First-principles data

intermetallic Nb6InSn [Pm-3] | PBEsol (remark: doubtful: the k-mesh, or the interpolation on it, may be too coarse) | density of states within about 0.2 eV of the Fermi level: 1.549 states/eV per atom
platinum telluride PtTe [Fm-3m] | PBE+D3(BJ) | density of states within about 0.2 eV of the Fermi level: 0.519 states/eV per atom | mean Fermi velocity: 11.37 10⁵ m/s | energy relative to the R-3m structure: 115.1 meV/atom
titanium iridium silicide Ti3IrSi4 [Pm], (001) in-plane biaxial strain of +1%, no out-of-plane cell relaxation | PBEsol | density of states within about 0.2 eV of the Fermi level: 0.562 states/eV per atom | energy relative to the unstrained cell: 3.227 meV/atom | mean in-plane stress, positive in tension: 3.860 GPa
Pt2NiGe2 [Amm2], +1% uniaxial strain along [100] | PBE | density of states within about 0.2 eV of the Fermi level: 0.430 states/eV per atom | energy relative to the unstrained cell: 0.512 meV/atom | uniaxial stress, positive in tension: 1.018 GPa
silver copper nitride AgCuN [P63/mmc], input structure in space group P63/mmc | PW91 | density of states within about 0.2 eV of the Fermi level: 0.619 states/eV per atom
cadmium tin selenide CdSnSe2 [P-6m2], pressure: 1.5 GPa | LDA | density of states within about 0.2 eV of the Fermi level: 0.288 states/eV per atom
intermetallic Cu2NiSn [Amm2], uniaxially strained by +2.25% along [100] | PBEsol | density of states within about 0.2 eV of the Fermi level: 0.423 states/eV per atom | energy relative to the unstrained cell: 3.510 meV/atom | uniaxial stress, positive in tension: 3.818 GPa
NaTiO3 [P4mm] | PBE | density of states within about 0.2 eV of the Fermi level: 0.599 states/eV per atom
LiGaTe2 (lithium gallium telluride), nanosheet | PBE+D3 (remark: doubtful) | density of states within about 0.2 eV of the Fermi level: 0.306 states/eV per atom
intermetallic CaMg2Pb [P4/mmm], using the SrMg2Pb cell parameters | r2SCAN | density of states within about 0.2 eV of the Fermi level: 0.474 states/eV per atom | mean Fermi velocity: 7.197 10⁵ m/s
yttrium cobalt boride YCo3B2 [P6/mmm] | LAK | density of states within about 0.2 eV of the Fermi level: 0.545 states/eV per atom
ZrNbCN [P4/mmm] | r2SCAN | density of states within about 0.2 eV of the Fermi level: 0.356 states/eV per atom | mean Fermi velocity: 8.064 10⁵ m/s
ordered Nb0.5Ta0.5Si0.5Ge0.5 [Pmm2], pressure: 10 GPa | BLYP | density of states within about 0.2 eV of the Fermi level: 0.370 states/eV per atom
Si3CGe2 [Imm2], +4.5% equibiaxial strain in (001) | PBE+SOC | density of states within about 0.2 eV of the Fermi level: 0.080 states/eV per atom
CsCl-type indium monotelluride | r2SCAN (remark: doubtful) | density of states within about 0.2 eV of the Fermi level: 0.532 states/eV per atom | mean Fermi velocity: 7.738 10⁵ m/s
niobium cadmium antimonide Nb2Cd3Sb4 [P-43m] | r2SCAN | density of states within about 0.2 eV of the Fermi level: 0.747 states/eV per atom
intermetallic Fe4Co3Ni [Cmmm], uniaxially strained by +0.75% along [010] | PBE | density of states within about 0.2 eV of the Fermi level: 1.031 states/eV per atom | spin polarisation near the Fermi level: -70.69 % | largest spin moment on one atom: 2.762 μB | energy relative to the unstrained cell: 0.164 meV/atom | uniaxial stress, positive in tension: 0.581 GPa
lithium platinum fluoride LiPtF6 [R-3], +0.75% equibiaxial strain in (0001) | rSCAN | density of states within about 0.2 eV of the Fermi level: 0.938 states/eV per atom | energy relative to the unstrained cell: -0.246 meV/atom | mean in-plane stress, positive in tension: 0.320 GPa
MnFeGa [P63/mmc] | PBE | density of states within about 0.2 eV of the Fermi level: 1.084 states/eV per atom | spin polarisation near the Fermi level: -49.12 % | largest spin moment on one atom: 2.685 μB
intermetallic NaCuHg [P-6m2] | r2SCAN (remark: doubtful) | density of states within about 0.2 eV of the Fermi level: 0.272 states/eV per atom | mean Fermi velocity: 10.28 10⁵ m/s
ordered Sn0.125Si0.875 [R3], using the GeSi7 cell parameters | PBE | density of states within about 0.2 eV of the Fermi level: 0.131 states/eV per atom
BaMnPd2 [P4/mmm] | LDA | density of states within about 0.2 eV of the Fermi level: 0.523 states/eV per atom | mean Fermi velocity: 4.308 10⁵ m/s | spin polarisation near the Fermi level: 5.85 % | largest spin moment on one atom: 3.905 μB
1T-PtSe2 [P-3m1], on the lattice of PtS2 | r2SCAN+D3(BJ) | density of states within about 0.2 eV of the Fermi level: 0.204 states/eV per atom | mean Fermi velocity: 4.168 10⁵ m/s
HfMoCN [P3m1], sheared by +4.5% between the [11-20] and [0001] axes | PBE | density of states within about 0.2 eV of the Fermi level: 0.374 states/eV per atom | mean Fermi velocity: 3.821 10⁵ m/s | energy relative to the unstrained cell: 8.233 meV/atom | shear stress: 5.340 GPa